When the tetragonal Pt$_5$PdZn$_4$ (110) surface in P4/mmm (7.9 Å thick) is calculated with DFT-r2SCAN, the work function φ is 4.99 eV.
We ran DFT-r2SCAN on the cubic TiFeCuAl (110) surface in F$\bar{4}$3m (4.1 Å thick) and found that its N(E) within ~0.2 eV of E$_F$ is 0.927 states/eV per atom.
We ran DFT-r2SCAN on a neutral Rb vacancy defect (VRb) in orthorhombic Rb$_2$SnSb$_2$ in Ibam (30-atom simulation cell) and found that its calculated largest spacing between adjacent energy levels near the Fermi level is 0.789 eV and its calculated energy gap between occupied and unoccupied states is 0.000 eV.
We ran rVV10 on a freestanding sheet of orthorhombic GeAs$_2$ in Pbam (1 layer thick) and found that its E$_{vac}$ − E$_{CBM}$ is 4.14 eV.
We ran DFT-PBEsol on Y₂RuF₂ in I4/mmm, tetragonal and found that its N(E) within ~0.2 eV of E$_F$ is 0.218 states/eV per atom.
We ran DFT-HSE06 on a neutral Ga vacancy defect (VGa) in tetragonal La$_3$GaO in P4/mmm (vs. pure elements, 25 atoms/cell) (remark: doubtful: it includes the strain energy of another functional's geometry) and found that its E$_{form}$ is 1.19 eV.
We ran HSEsol on Re substituting for Ge in α-GeSe in Pnma (1 in 16) (remark: doubtful: the run may have ended in a false, metastable or unconverged electronic or spin state) and found that its calculated energy gap between occupied and unoccupied states is 0.000 eV.
We ran DFT-r2SCAN on P incorporated on the N sublattice (PN) in trigonal Ti$_3$CAsN in P$\bar{3}$m1 (substitution level 1/8) and found that its N(E) within ~0.4 eV of E$_F$ is 0.369 states/eV per atom.